Within DFT (PBEsol), AgGa3As2Se2 (P-4m2) is found to have an E_form of -0.3 eV atom⁻¹.
Within HSE06 hybrid DFT, HfZrAl (Amm2) (superlattice, 1/1 stacking) is found to have a V/N of 20 Å3/atom.
Within DFT (PBEsol), TiNi2Pt2 (P2/c) (superlattice, 2/2 stacking) is found to have a V/N of 13 Å3/atom.
Within HSE06 hybrid DFT, ZrTiTa2V4Ge4 (Pmm2) (1 + 1 superlattice) is found to have a theoretical band-gap energy of 0.0 eV.
Within DFT-LDA, VPdIr2Pt2 (C2/m) (1 + 1 superlattice) is found to have a density of electronic states g(E) within roughly 0.4 eV on either side of the Fermi level of 1.217 states/eV per atom.
Within MACE-MPA-0 (machine-learned potential), Sc6Ru4FeCo (P4/mmm) (1 + 1 superlattice) is found to have an elastic constant C44 of 42.03 GPa, a Poisson's ratio from the Hill-averaged bulk and shear moduli of 0.306, a longitudinal wave speed cL in a polycrystal of 5.466 km s⁻¹, an aggregate shear-wave velocity VS of 2.888 km s⁻¹ and an elastic Debye temperature θD of 378.8 K.
Within r2SCAN meta-GGA, LaNiSnSi (Cmcm) is found to have a density of electronic states g(E) within roughly 0.4 eV on either side of the Fermi level of 0.374 states/eV per atom.
BaPtGaSnGe (Aem2) (superlattice, 1/1 stacking) was studied in r2SCAN meta-GGA, where its E_form equals -0.7 eV atom⁻¹.